We ran HSE06 on the (100) surface of Pt2GeSn [Pmmn] (4.0 Å film) and found that its density of states within about 0.2 eV of the Fermi level is 0.435 states/eV per atom.

We ran optB88-vdW on VIrCuGa [F-43m, cubic] and found that its density of states within about 0.2 eV of the Fermi level is 0.293 states/eV per atom and its mean Fermi velocity is 1.597 10⁵ m/s.

We ran LDA on NbRu2NiAl2 [Amm2, orthorhombic] and found that its density of states within about 0.2 eV of the Fermi level is 0.632 states/eV per atom.

When the Mg5IrPd4 (1 0 1) surface [P4/mmm, tetragonal] (thickness t = 9.3 Å) is calculated with r²SCAN, the density of states within about 0.2 eV of the Fermi level is 0.377 states/eV per atom.

We ran BLYP on the LaPdGaAl (11-20) surface [R3m, rhombohedral] (thickness t = 6.4 Å) and found that its density of states within about 0.2 eV of the Fermi level is 0.906 states/eV per atom.

When CaAg2In [P63/mmc] is calculated with PBEsol, the density of states within about 0.2 eV of the Fermi level is 0.423 states/eV per atom, the shear modulus (Hill average) is 26.68 GPa, the Young's modulus (Hill average) is 70.30 GPa, the elastic constant C11 is 112.0 GPa, the elastic constant C12 is 56.81 GPa and the elastic constant C13 is 37.43 GPa.

When a (110) film of Ir4Zn5 (about 11 Å thick ({100} on the underlying cubic axes)) is calculated with MS0, the density of states within about 0.2 eV of the Fermi level is 0.791 states/eV per atom.

We ran HSE06 on the TiMo3 (1 1 0) surface [Fm-3m, cubic] (thickness t = 6.6 Å) and found that its density of states within about 0.2 eV of the Fermi level is 0.872 states/eV per atom.

When V2IrC [P63/mmc, hexagonal] is calculated with PBEsol, the density of states within about 0.2 eV of the Fermi level is 0.616 states/eV per atom, the shear modulus (Hill average) is 166.8 GPa, the Young's modulus (Hill average) is 421.7 GPa, the elastic constant C11 is 525.7 GPa, the elastic constant C12 is 177.4 GPa and the elastic constant C13 is 171.5 GPa.

When the Hf3ZrBi2As2 (11-20) surface [P3m1, trigonal] (thickness t = 7.8 Å) is calculated with PBEsol, the density of states within about 0.2 eV of the Fermi level is 0.681 states/eV per atom.

We ran r²SCAN+D3(BJ) on the Ag3Al (0 0 1) surface [C2/c, monoclinic] (thickness t = 11.7 Å) and found that its density of states within about 0.2 eV of the Fermi level is 0.286 states/eV per atom.

When SrTaIr2Al [I-4m2, tetragonal] is calculated with PBEsol, the density of states within about 0.2 eV of the Fermi level is 0.775 states/eV per atom, the shear modulus (Hill average) is 40.05 GPa, the Young's modulus (Hill average) is 109.6 GPa, the elastic constant C11 is 177.1 GPa, the elastic constant C12 is 116.0 GPa and the elastic constant C13 is 116.1 GPa.